Compound	Space group	Theory	Enthalpy of formation [eV per atom]
monoclinic V₂TiO₇	C2	r2SCAN+U	-2.5
rhombohedral Mo₂VC₂	R3̄m	r²SCAN	-0.3
tetragonal SnCa₄Te₅	P4/nmm	r2SCAN+rVV10	-1.6
tetragonal TaTiO₄	P4̄2₁m	r2SCAN+U	-3.2
hexagonal TiZr₃Hf₅	P6̄2m	r²SCAN	0.0
monoclinic RuAsSe	Pc	vdW-DF-cx	-0.4
orthorhombic BaGe₂PN₅	Pna2₁	r2SCAN+rVV10	-0.7
CrNbO4	Pbcn	r2SCAN+U	-2.8
rhombohedral NbTi₂CoS₆	R3̄	r²SCAN	-1.3
orthorhombic ZnAg₅Pd₆	Immm	r²SCAN	-0.2
triclinic Bi₃Rb₄SbF₁₆	P1	PBEsol	-2.6
monoclinic Ga₂CdHg₃Mg₂Cu₂Te₁₀	C2	r2SCAN+rVV10	-0.4
ZnSc8Hf6N15	C2/m	r²SCAN	-2.0
tetragonal Ba₂SiAs₄	I4̄2d	r²SCAN	-0.9
orthorhombic LaNa₆Sb₃	Immm	HSE06	-0.6
tetragonal Hf₂Si₃	I4̄m2	r2SCAN+rVV10	-0.7
tetragonal AlFe₄Si₃	P4/mmm	r²SCAN	-0.3
cubic WTa₂Ti	Fm3̄m	r²SCAN	0.0
tetragonal Ru₄TiSi₃	I4₁/amd	r²SCAN	-0.8
tetragonal AlNaTe₂	I4̄2d	r2SCAN+rVV10	-0.8
tetragonal TeI₂	P4₂/mnm	r²SCAN	0.0
tetragonal PdNi₈	I4/mmm	r²SCAN	0.0
monoclinic MgYSi₂O₅N	C2	r²SCAN	-3.0
tetragonal BiYO₃	P4/nmm	r2SCAN+rVV10	-2.6
cubic PdBaS	P2₁3	PBEsol	-1.3
hexagonal MoSi₂N₄	P6₃/mmc	HSE06	-1.0
SrBiScHfO6	Pc	r²SCAN	-3.1
K2HgSn	Cmcm	r²SCAN	-0.3
LaIrTe	F-43m	r²SCAN	-1.0
LiZr2Ge2	P4/mbm	r²SCAN	-0.7
TiNb4N14	Cmmm	r²SCAN	-0.7
monoclinic Sc₃AsSe₂	C2/c	r²SCAN	-1.8